Simulation summary

At the Eliashberg theory (on r2SCAN's linear response, with PBEsol's spin-orbit correction) level, ScGeTe3 in P21/m shows an electronic heat capacity coefficient calculated with r2SCAN, after any correction for spin-orbit interaction of 6.61 mJ/(mol K²), a superconducting transition temperature from anisotropic Eliashberg theory in r2SCAN, including any correction for spin-orbit coupling of 0.9 K, a λ of 0.55, a T_c (isotropic Migdal–Eliashberg) of 0.9 K, a clean-limit London penetration depth (r2SCAN, with any spin-orbit correction) of 130 nm and an intrinsic coherence length ξ_0 (r²SCAN, SOC-corrected where applicable) of 349 nm.